Computed values

crystal; space group; theory; result
Ba2IrSbN; P4/mmm; r2SCAN+rVV10; "imaginary part of the dielectric constant due to interband transitions at 3 eV 9.2; imaginary part of the dielectric constant due to interband transitions at 5 eV 5.7"
YAgGe; P-62m; r2SCAN; "imaginary part of the dielectric constant due to interband transitions at 3 eV 21; imaginary part of the dielectric constant due to interband transitions at 5 eV 7.0"
NbNi15Si4; P4/mmm; r2SCAN; "imaginary part of the dielectric constant due to interband transitions at 0.5 eV 27; imaginary part of the dielectric constant due to interband transitions at 0.75 eV 50; imaginary part of the dielectric constant due to interband transitions at 1 eV 55; imaginary part of the dielectric constant due to interband transitions at 1.25 eV 63; imaginary part of the dielectric constant due to interband transitions at 1.5 eV 52; imaginary part of the dielectric constant due to interband transitions at 2 eV 31"
TaMoIr6; P-6m2; r2SCAN; "imaginary part of the dielectric constant due to interband transitions at 3 eV 37; imaginary part of the dielectric constant due to interband transitions at 5 eV 15"
SmNi2B2; C2/c; r2SCAN; "imaginary part of the dielectric constant due to interband transitions at 3 eV 11; imaginary part of the dielectric constant due to interband transitions at 5 eV 7.1"
La4Sb2O; I4/mmm; r2SCAN+rVV10; "imaginary part of the dielectric constant due to interband transitions at 3 eV 7.7; imaginary part of the dielectric constant due to interband transitions at 5 eV 7.5"
HoNi4As2; P42/mnm; r2SCAN; "imaginary part of the dielectric constant due to interband transitions at 0.5 eV 97; imaginary part of the dielectric constant due to interband transitions at 0.75 eV 56; imaginary part of the dielectric constant due to interband transitions at 1 eV 27; imaginary part of the dielectric constant due to interband transitions at 1.25 eV 24; imaginary part of the dielectric constant due to interband transitions at 1.5 eV 19; imaginary part of the dielectric constant due to interband transitions at 2 eV 14"
Pt3Si2; Cmcm; r2SCAN; "imaginary part of the dielectric constant due to interband transitions at 0.5 eV 31; imaginary part of the dielectric constant due to interband transitions at 0.75 eV 19; imaginary part of the dielectric constant due to interband transitions at 1 eV 18; imaginary part of the dielectric constant due to interband transitions at 1.25 eV 21; imaginary part of the dielectric constant due to interband transitions at 1.5 eV 20; imaginary part of the dielectric constant due to interband transitions at 2 eV 16"